With HISS, we obtain for an O dangling bond (backed by one Si) with Cl in place of the O near the interface of SiO2 on Si(001) (model 3) (5.4 Å into the amorphous SiO2 from interface 1) (remark: one site in one model; not checked against measurements) a passivation reaction energy (negative if exothermic) exchanging atoms with Cl2 molecules and O2 molecules (Fermi level at mid-gap of Si) of -0.55 eV.
Calculations on an O dangling bond (backed by one Si) with Cl in place of the O near the interface of SiO2 on the polar faces of 4H-SiC (3.3 Å into the amorphous SiO2 from interface 1, the Si face, (0001), of 4H-SiC against SiO2) with r2SCAN meta-GGA (remark: one site in one model; not checked against measurements) yield a passivation reaction energy (negative if exothermic) exchanging atoms with Cl2 molecules and O2 molecules (Fermi level at mid-gap of 4H-SiC) of -0.23 eV.